Simulation summary

1. CaPdN [No. 131]: r²SCAN intrinsic resistivity at 300 K 6.3 μΩ·cm
2. NiAs-type PtSn: r²SCAN intrinsic resistivity at 300 K 7.6 μΩ·cm
3. T′-La2CuO4 [I4/mmm], +2% biaxial strain in the (001) plane, other dimensions held: r²SCAN intrinsic resistivity at 300 K 56.2 μΩ·cm
4. ZrNb₅N₆ [No. 187]: GGA-PBEsol intrinsic resistivity at 300 K 22.4 μΩ·cm
5. ordered LaSe₀.₇₅S₀.₂₅ [No. 221]: r²SCAN intrinsic resistivity at 300 K 21.9 μΩ·cm
6. ZrV₂Ru₃ [No. 123]: GGA-PBEsol intrinsic resistivity at 300 K 43.5 μΩ·cm
7. LaPd₄In₂ [No. 139]: r²SCAN intrinsic resistivity at 300 K 15.8 μΩ·cm
8. ZrTaAlC [No. 186]: GGA-PBEsol intrinsic resistivity at 300 K 16.8 μΩ·cm
9. TaSi [Immm]: GGA-PBEsol intrinsic resistivity at 300 K 29.2 μΩ·cm
10. MoRh₆Al [No. 123]: GGA-PBEsol intrinsic resistivity at 300 K 13.2 μΩ·cm
11. Zr₆CB₅ [No. 123]: r²SCAN intrinsic resistivity at 300 K 12.4 μΩ·cm
12. V₄CN₃ [No. 10], at the lattice parameters of Nb₄CN₃: GGA-PBEsol (remark: doubtful) intrinsic resistivity at 300 K 110.1 μΩ·cm
13. SrMgAg₂ [No. 166]: r²SCAN intrinsic resistivity at 300 K 8.8 μΩ·cm
14. Ti2Ru [Cmcm]: GGA-PBEsol intrinsic resistivity at 300 K 22.3 μΩ·cm
15. LaPt₂Si [No. 166]: r²SCAN intrinsic resistivity at 300 K 17.4 μΩ·cm
16. Nb₆WAl [No. 200]: r²SCAN intrinsic resistivity at 300 K 54.6 μΩ·cm
17. CaAgZnAl₂ [No. 44]: GGA-PBEsol intrinsic resistivity at 300 K 11.2 μΩ·cm
18. TaMoW₃ [No. 107]: GGA-PBEsol intrinsic resistivity at 300 K 4.3 μΩ·cm
19. SrMg [Pm-3m]: GGA-PBEsol intrinsic resistivity at 300 K 21.7 μΩ·cm
20. ordered Hf₀.₇₅Zr₀.₂₅N [No. 25]: GGA-PBEsol intrinsic resistivity at 300 K 15.0 μΩ·cm
21. PtPd₃Ge₂Si₂ [No. 38]: r²SCAN intrinsic resistivity at 300 K 11.4 μΩ·cm
22. C15 CaAl₂: GGA-PBEsol intrinsic resistivity at 300 K 10.3 μΩ·cm
23. NbRhNi₂ [No. 123]: GGA-PBEsol intrinsic resistivity at 300 K 10.1 μΩ·cm
24. MgScHf [P3m1]: r²SCAN (remark: doubtful) intrinsic resistivity at 300 K 138.5 μΩ·cm